First-principles data

Task: estimate the PBE result for MgAl (No. 166) (-1% [1-100] uniaxial strain).
Answer: density of states N(E) averaged over approximately E_F ± 0.2 eV 0.392 states/eV per atom, Fermi-surface average of v_F 12.46 10⁵ m/s, energy difference ΔE with respect to the unstrained lattice 0.328 meV atom⁻¹ and longitudinal stress in uniaxial tension (+) or compression (−) -0.652 GPa